Within r²SCAN shifted to the HSE06 gap+SOC, BiTa2O6F in Imma is found to have a refractive index along the a axis at 589 nm of 2.30, a refractive index along the b axis at 589 nm of 2.27 and a real part of the refractive index for E ∥ c at 589 nm of 2.23.